DFT-PBEsol run on Co3Cu5 (space group R-3m), Pd-on-Cu substitution (next to 6 Co and 6 Cu), x_Pd = 20% finished: unit-cell edge length a = 2.536 angstrom, lattice parameter c = 49.68 angstrom, mean dopant-site bond length (CN = 12) = 2.575 angstrom, change in cell volume per atom = 5.034 %
PET-OMAD-S+D3(BJ) (machine-learned potential) run on Hg2Zn3Te5(100) surface (space group I-4m2), slab thickness = 4.4 Å finished: γ_surf = 0.4 J/m2
DFT-r2SCAN run on clausthalite (lead selenide), Pt-on-Pb substitution, 1 out of 16 (remark: doubtful: the moment doesn't fit the electron count, so bands are partly filled on this k-mesh) finished: calculated HOMO-LUMO gap = 0.000 eV
DFT-r2SCAN run on D022 niobium trialuminide(100) surface, slab thickness = 7.6 Å finished: near-Fermi-level density of states (DOS, window half-width ≈ 0.2 eV) = 0.548 states/eV per atom
r2SCAN+D4 run on Al5P4As(010) surface (space group Cm), slab thickness = 7.8 Å finished: VBM depth below vacuum = 5.9 eV
DFT-r2SCAN run on NbV2C(010) surface (space group Cmcm), slab thickness = 8.8 Å finished: γ_surf = 3.0 J/m2
r2SCAN+rVV10 run on ThCr2Si2-type SrRh2As2, Pb-on-As substitution, 1 out of 10 finished: near-Fermi-level density of states (DOS, window half-width ≈ 0.4 eV) = 0.603 states/eV per atom
optB88-vdW run on Nb5CrCN5 (space group Pm), Ta-on-Nb substitution (site 2 of 5), 1 out of 10 (remark: not the ground state) finished: near-Fermi-level density of states (DOS, window half-width ≈ 0.4 eV) = 0.424 states/eV per atom, spin polarisation of the electronic states near the Fermi level = 5.60 %, total magnetic moment per cell = 5.882 μ_B, largest single-site spin moment (m_max) = 2.784 μ_B
DFT-HSE06 run on MnRh2Ga(110) surface (space group Fm-3m), slab thickness = 10.6 Å finished: calculated band-gap energy = 0.0 eV
MACE-MPA-0 (machine-learned potential) run on Ba5Se4Te (space group Immm) finished: B_0 = 37 GPa
DFT-PBEsol run on AlSb (aluminum antimonide) (space group F-43m), vanadium-on-Al substitution, 1 out of 16 finished: substitution energy E_sub = 1.8 eV
OFR2 run on Mg2Sc2Au3Zn (space group P-4m2), Pb-on-Mg substitution, 1 out of 8 finished: near-Fermi-level density of states (DOS, window half-width ≈ 0.4 eV) = 0.467 states/eV per atom
DFT-r2SCAN run on Ag5Hg4P8Cl5 (space group C2/m), neutral Ag vacancy (3-fold site), periodic cell with 44 atoms finished: maximum change in position of a host atom = 0.166 angstrom
DFT-r2SCAN run on monoclinic NaOH (space group P21/m), neutral O vacancy, 24-atom cell, from the pure elements finished: energy of formation = 3.8 eV
DFT-r2SCAN run on V2CoPd(110) surface (space group P4/mmm), slab thickness = 7.4 Å finished: ⟨d_NN⟩ = 2.435 angstrom, height difference between the highest and lowest nuclei in the film = 5.868 angstrom, shortest interatomic contact = 2.326 angstrom
WC run on TiWSi4(100) surface (space group C2/m), slab thickness = 13.6 Å (remark: doubtful: it includes the strain energy of another functional's geometry) finished: γ_surf = 1.4 J/m2
CAM-B3LYP run on CdZnTe2 (space group P1), Mg-on-Zn substitution (site 3 of 4), 1 out of 8 finished: calculated maximum gap around the Fermi energy = 4.225 eV, calculated HOMO-LUMO gap = 4.225 eV
DFT-PBEsol run on CuAl2Se4 (space group I-42m), (101) surface, 19.1 Å film finished: near-Fermi-level density of states (DOS, window half-width ≈ 0.2 eV) = 0.613 states/eV per atom
PET-OMAD-S (machine-learned potential) run on TaRh2Al (space group P4/mmm) finished: V/N = 14 Å³ per atom
DFT (LDA) run on TaNbS4 (space group I41md) (remark: doubtful: it includes the strain energy of another functional's geometry) finished: E_form = -1.0 eV atom⁻¹
DFT-HSE06 run on NbMnRuIr(110) surface (space group F-43m), slab thickness = 4.4 Å finished: calculated band-gap energy = 0.0 eV
DFT-PBEsol run on Zr3IrGa5(10-10) surface (space group P-62m), slab thickness = 23.0 Å finished: γ_surf = 1.7 J/m2
r2SCAN+rVV10 run on Ti2ZnAl3(10-10) surface (space group P6_3/mmc), slab thickness = 13.3 Å finished: γ_surf = 2.0 J/m2
DFT-r2SCAN run on Mg2CdZnSe4(100) surface (space group I-42m), slab thickness = 14.8 Å finished: EA = 5.3 eV